At the DFT-PBEsol level, InSb2S (P-1) (lattice parameters set to InSb2Se values) shows a mean nearest-neighbor separation of 2.698 angstrom and an average distance from the S site to its 3 nearest neighbors of 2.568 angstrom.
According to mBJ, ordered LiCl0.5I0.5 (I-42d) ((001)-plane biaxial strain: -1.5%) has a calculated lowest direct band-gap energy E_dir of 6.371 eV.
At the SCAN+rVV10 level, PtPdTe3S (Cm) shows a DOS within ~0.4 eV of EF of 0.421 states/eV per atom.
According to PET-MAD-S 1.6 (machine-learned potential), W2S3O3 (C2/m) has an incompressibility of 53 GPa.
According to BLYP+D3, CdSb-type zinc monoarsenide (at a pressure of 4 GPa) (remark: doubtful) has a calculated lowest direct band-gap energy E_dir of 0.907 eV.
At the HISS level, ordered ZnS0.25Se0.5Te0.25 (I-42m) shows a calculated lowest direct band-gap energy E_dir of 2.830 eV.
At the DFT-r2SCAN level, ZnZrNi2 (P4/mmm) shows a calculated density of 8.122 g/cm³, a mean nearest-neighbor separation of 2.588 angstrom, a lattice parameter a of 3.085 angstrom, a cell parameter along the c axis of 5.887 angstrom and an average distance from the Zn site to its 14 nearest neighbors of 2.754 angstrom.
According to AM05, Ni2AuIn (P4/mmm) (on the lattice of Pd2AuIn) has a DOS within ~0.2 eV of EF of 0.479 states/eV per atom and a maximum local spin moment of 0.000 μ_B.